First-principles data

[DFT-PBEsol] trigonal Sc₃C₂F(112̄0) slab in P3̄m1, 9.9 Å slab: electron affinity = 2.87 eV
[r2SCAN+D4] orthorhombic Th₂CeO₆(001) slab in Immm, 11.7 Å slab: ionization energy = 4.66 eV
[DFT-PBE] TiIrSi2 in Pmn21, (100) surface, 3.9 Å film: density of states within about 0.2 eV of the Fermi level = 0.935 states/eV per atom
[DFT-PBEsol] trigonal Ga₃PAs₂ in P3m1, neutral As vacancy (V_As) (site 2 of 2), 24-atom supercell under +0.5% (0001) biaxial strain ({111} of the parent cubic lattice) (remark: doubtful): net spin moment of the cell = 0.325 μB, largest spin moment on one atom = 0.046 μB